First-principles data

When the gas-phase dissociative ionization e⁻ + tBuNH2 → CH3C(CH2)(CH3)NH2⁺ (rearranged) + H + 2 e⁻ (parent molecule: tert-butylamine) is calculated with ωB97M-V//ωB97X-D3(BJ), the thermochemical threshold E_th(0 K) is 9.12 eV.
When [InCl4(H2O)2]− in water (distorted octahedron, spin multiplicity 1) is calculated with ωB97M-V/SMD//B3LYP-D4 with no outer waters, the minimum In–Cl Wiberg bond order is 0.58, the maximum In–Cl bond order (Wiberg) is 0.61 and the Wiberg index of the indium–water bond is 0.20.
When a layer of Cl adatoms on the Ni-terminated (100) face of delta-phase Ni2Si (axes b < a < c) (surface cell area 1.05 nm²) is calculated with r2SCAN+rVV10//rev-vdW-DF2 (remark: not checked against measurements; the surface itself rearranges; a forced packing, past saturation), the mean energy of formation per adsorbate from Cl2(g) at 13.4 per nm² is -1.12 eV.
When a C atom (in C3H9Si; bonded to 3 H and Si; one of 3 alike) of the adsorbed product of the step O-H* + SiMe3(NMe2) → O-SiMe3* + HNMe2 on hydroxyl-covered wurtzite-type ZnO(0001) bearing 5.6 bridge-bonded OH groups per square nanometer (surface coverage 0.92 nm⁻²) is calculated with r2SCAN ΔSCF on r2SCAN+rVV10 geometries (remark: not checked against measurements; the slab has an unscreened polarization field; the product may have lower forms), the ΔE_B(C 1s) relative to C bound to one Si and 3 H in gaseous (CH3)3SiN(CH3)2 is -1.87 eV, the initial-state C 1s binding-energy shift vs. C bound to 3 H and Si in gas-phase (dimethylamino)trimethylsilane (DMATMS) is -0.61 eV and the relaxation contribution to the C 1s XPS chemical shift (referenced to C with 3 H and one Si as bonded neighbors in TMSDMA vapor) is -1.26 eV.